DFT results

Formula & Space group & System & Functional & Average volume per atom [Å3/atom] \\
\hline
Cr4PtGaS8 & F-43m & - & HSE06 & 17.8 \\
Mo$_3$Cu & Pm-3n & - & PBEsol & 14.3 \\
GeIn$_2$Te$_4$ & R3m & - & r²SCAN+rVV10 & 29.9 \\
Cu$_2$TeBr$_6$ & R-3 & uniaxial strain ε = -2.4% along [1-100] & r²SCAN+D3(BJ) & 27.7 \\